Within DFT-PBEsol, orthorhombic La₂PdCu₃ (Pmm2, orthorhombic) is found to have a lowest optical phonon frequency at Γ (imaginary shown as negative) of 66.01 cm-1, an e-ph coupling constant of 0.521 and an electronic mean free path ℓ at 300 K of 4.596 nm. Within MACE-MPA-0 (machine-learned potential), cubic LaAgGaIn (F4̄3m, cubic) is found to have a lowest optical phonon frequency at Γ (imaginary shown as negative) of 92.78 cm-1. Within DFT-PBEsol, rhombohedral Mg₂Cd₃Se₅ (R3̄m, rhombohedral) (sheared by +5.4% between the [11̄00] and [112̄0] axes) is found to have a lowest optical phonon frequency at Γ (imaginary shown as negative) of 24.60 cm-1. Within DFT-PBEsol, ZnN6 (C2) (+3% uniaxial strain along [100]) is found to have a lowest optical phonon frequency at Γ (imaginary shown as negative) of 59.51 cm-1, a mean high-frequency relative permittivity of 3.078 and an isotropically averaged refractive index n(λ → ∞) of 1.754. Within DFT-HSE06, cubic HfPdCuIn (F4̄3m, cubic) ((110) plane strained biaxially by +4.5%, remaining dimensions unchanged) is found to have a lowest optical phonon frequency at Γ (imaginary shown as negative) of 71.20 cm-1. Within DFT-r2SCAN, rhombohedral Al₅AsSb₄ (R3m, rhombohedral) is found to have a lowest optical phonon frequency at Γ (imaginary shown as negative) of 40.88 cm-1. Within DFT-PBEsol, rhombohedral Ge₄Si (R3m, rhombohedral) is found to have a lowest optical phonon frequency at Γ (imaginary shown as negative) of 46.63 cm-1. orthorhombic lithium cyanide (Pnma, orthorhombic) was studied in DFT-PBEsol (remark: doubtful: two programs disagree under PBEsol), where its lowest optical phonon frequency at Γ (imaginary shown as negative) equals 52.61 cm-1. Within rev-vdW-DF2, tetragonal Ru₂AlP (P4/mmm, tetragonal) is found to have a lowest optical phonon frequency at Γ (imaginary shown as negative) of 117.8 cm-1. Within DFT-r2SCAN, hexagonal YNiSb (P6₃/mmc, hexagonal) is found to have a lowest optical phonon frequency at Γ (imaginary shown as negative) of -66.87 cm-1. monoclinic TiNbSe₄ (P2/m, monoclinic) (biaxially strained by -1% in the (001) plane) was studied in rVV10, where its lowest optical phonon frequency at Γ (imaginary shown as negative) equals 103.1 cm-1. Within DFT-PBEsol, GaAl3N4 (P-43m) (-0.75% biaxial strain in the (001) plane) is found to have a lowest optical phonon frequency at Γ (imaginary shown as negative) of 242.4 cm-1, a direction-averaged lattice contribution to the thermal conductivity at 300 K of 122.7 W/mK, a κ_lat ⊥ c at 300 K of 120.7 W/mK, a c-axis κ_lat at 300 K of 126.7 W/mK and an average κL at 300 K (isotopically pure) of 128.9 W/mK.